DFT results

We ran r2SCAN meta-GGA on a (110) slab of chalcopyrite P₂SiZn [No. 122] and found that its valence band maximum below the vacuum level is 5.78 eV.

When a (100) slab of KO₃Sb [No. 227] is calculated with r2SCAN+rVV10, the valence band maximum below the vacuum level is 6.26 eV.

When a (111) slab of O₃ScSm [No. 73] is calculated with r2SCAN meta-GGA (remark: 4f levels left out), the valence band maximum below the vacuum level is 5.67 eV.

We ran r2SCAN+rVV10 on the (10-14) surface of KScS2 [R-3m] and found that its valence band maximum below the vacuum level is 4.95 eV.

When a (111) slab of AsLaTe [No. 62] is calculated with r2SCAN meta-GGA, the valence band maximum below the vacuum level is 4.17 eV.

When a (100) slab of Ba₅Co₄MnO₁₄ [No. 4] is calculated with r2SCAN+U, the valence band maximum below the vacuum level is 4.05 eV.

We ran r2SCAN meta-GGA on a (010) slab of Ca₃O₆W [No. 14] and found that its valence band maximum below the vacuum level is 6.03 eV.

We ran r2SCAN meta-GGA on a (0001) slab of LiScTe₂ [No. 164] and found that its valence band maximum below the vacuum level is 3.40 eV.

We ran r2SCAN+rVV10 on a (101̄4) slab of HoNaTe₂ [No. 166] (remark: 4f levels left out) and found that its valence band maximum below the vacuum level is 5.07 eV.

We ran r2SCAN meta-GGA on the (0001) surface of KSbTeO6 [P-31c] and found that its valence band maximum below the vacuum level is 5.88 eV.

We ran r2SCAN+rVV10 on a (001) slab of MgPTe₃ [No. 12] and found that its valence band maximum below the vacuum level is 5.52 eV.

We ran r2SCAN+rVV10 on the (0001) surface of CaIn2Se4 [R-3m] and found that its valence band maximum below the vacuum level is 5.44 eV.

We ran r2SCAN+rVV10 on a (010) slab of InScSe₃ [No. 36] and found that its valence band maximum below the vacuum level is 6.29 eV.

We ran r2SCAN+U on the (0001) surface of Mg2Ni2Ta2O9 [P-3c1] and found that its valence band maximum below the vacuum level is 5.86 eV.

We ran r2SCAN meta-GGA on a (100) slab of SSiTe [No. 14] and found that its valence band maximum below the vacuum level is 5.88 eV.

We ran r2SCAN+rVV10 on a (111) slab of Ga₄O₇Sr [No. 15] and found that its valence band maximum below the vacuum level is 5.91 eV.